Calculated properties

## BaCdSbF (#129)
r²SCAN+rVV10 results
mass per unit volume: 6.36 g/cm3
energy relative to the most stable decomposition products: -37 meV/atom
cohesive energy: 3.86 eV atom⁻¹

## Na2HgS2 (P21/c)
r²SCAN+rVV10 results
mass per unit volume: 4.30 g/cm3
energy relative to the most stable decomposition products: 22 meV/atom
cohesive energy: 2.73 eV atom⁻¹

## aluminum selenide (AlSe) (#194)
optB86b-vdW results
mass per unit volume: 3.50 g/cm3
energy relative to the most stable decomposition products: 1 meV/atom

## TlHPO3 (P21/c)
r²SCAN+rVV10 results
mass per unit volume: 5.40 g/cm3
energy relative to the most stable decomposition products: 42 meV/atom
cohesive energy: 4.44 eV atom⁻¹

## calcium zinc tin arsenide (CaZnSn₂As₄) (#82)
r²SCAN+rVV10 results
mass per unit volume: 4.72 g/cm3
energy relative to the most stable decomposition products: 142 meV/atom
cohesive energy: 3.23 eV atom⁻¹

## cesium magnesium palladium fluoride (CsMgPdF₅) (#74)
r²SCAN+rVV10 results
mass per unit volume: 4.75 g/cm3
energy relative to the most stable decomposition products: 22 meV/atom
cohesive energy: 4.22 eV atom⁻¹

## Sc₂TeO₆ (#19)
r2SCAN meta-GGA results
mass per unit volume: 4.87 g/cm3
energy relative to the most stable decomposition products: 7 meV/atom
cohesive energy: 5.73 eV atom⁻¹

## lithium molybdenum oxide (LiMo₂O₄) (#74)
r²SCAN+U results
mass per unit volume: 5.24 g/cm3
energy relative to the most stable decomposition products: 33 meV/atom

## sodium titanium nitride (NaTi₂N₃) (#139)
r2SCAN meta-GGA results
mass per unit volume: 3.63 g/cm3
cohesive energy: 5.61 eV atom⁻¹

## terbium cobalt boride (TbCoB) (#129)
r2SCAN meta-GGA results
mass per unit volume: 8.00 g/cm3
energy relative to the most stable decomposition products: -22 meV/atom
D(EF): 0.48 per eV per atom

## Pt₃Cu₄Zn intermetallic (#71)
r2SCAN meta-GGA results
mass per unit volume: 14.23 g/cm3
energy relative to the most stable decomposition products: 25 meV/atom
cohesive energy: 4.52 eV atom⁻¹
D(EF): 0.33 per eV per atom

## spinel MgMn₂O₄ (#141)
r²SCAN+U results
mass per unit volume: 4.30 g/cm3
energy relative to the most stable decomposition products: -5 meV/atom

## ruthenium molybdenum selenide (RuMo₂Se₄) (#2)
r²SCAN+rVV10 results
mass per unit volume: 6.81 g/cm3
energy relative to the most stable decomposition products: -14 meV/atom
cohesive energy: 4.87 eV atom⁻¹

## Hf₂Zr₃Ge₂Sb₂ (#63)
r²SCAN+rVV10 results
mass per unit volume: 9.40 g/cm3
energy relative to the most stable decomposition products: 16 meV/atom
cohesive energy: 5.85 eV atom⁻¹
D(EF): 0.41 per eV per atom

## Sc2SeS (P4/mmm)
r2SCAN meta-GGA results
mass per unit volume: 4.38 g/cm3
energy relative to the most stable decomposition products: 91 meV/atom
cohesive energy: 5.31 eV atom⁻¹
D(EF): 0.56 per eV per atom

## zirconium nitride (Zr₃N₄) (#62)
r2SCAN meta-GGA results
mass per unit volume: 6.30 g/cm3
energy relative to the most stable decomposition products: -28 meV/atom
cohesive energy: 6.98 eV atom⁻¹
measured: Zr3N4 (cubic (c-Zr3N4), I-43d): density = 7.15 g/cm³

## neodymium magnesium germanide (Nd₂MgGe₂) (#127)
r2SCAN meta-GGA results
mass per unit volume: 6.22 g/cm3
energy relative to the most stable decomposition products: -30 meV/atom
D(EF): 0.33 per eV per atom

## Ge₃Te₄ (#166)
r2SCAN meta-GGA results
mass per unit volume: 6.16 g/cm3
energy relative to the most stable decomposition products: 49 meV/atom
cohesive energy: 2.97 eV atom⁻¹
D(EF): 0.62 per eV per atom

## CaFeV(P₂O₇)₂ (#1)
r²SCAN+U results
mass per unit volume: 3.12 g/cm3
energy relative to the most stable decomposition products: 19 meV/atom

## zinc scandium gallium oxide (ZnScGaO₄) (#160)
r2SCAN meta-GGA results
mass per unit volume: 5.14 g/cm3
energy relative to the most stable decomposition products: 36 meV/atom
cohesive energy: 5.40 eV atom⁻¹

## yttrium copper tin selenide (Y₃CuSnSe₇) (#173)
r²SCAN+rVV10 results
mass per unit volume: 5.77 g/cm3
energy relative to the most stable decomposition products: 12 meV/atom
cohesive energy: 4.80 eV atom⁻¹
measured: density = 5.8564 g/cm³ (hexagonal, calculated from X-ray cell)

## calcium scandium telluride (CaSc₂Te₄) (#12)
r²SCAN+rVV10 results
mass per unit volume: 4.87 g/cm3
energy relative to the most stable decomposition products: 10 meV/atom
cohesive energy: 4.52 eV atom⁻¹

## BaGe2O5 (Cmce)
DFT (PBEsol) results
mass per unit volume: 6.18 g/cm3
energy relative to the most stable decomposition products: 16 meV/atom

## CuCrTeO₆ (#102)
r²SCAN+U results
mass per unit volume: 6.07 g/cm3
energy relative to the most stable decomposition products: 48 meV/atom
D(EF): 0.22 per eV per atom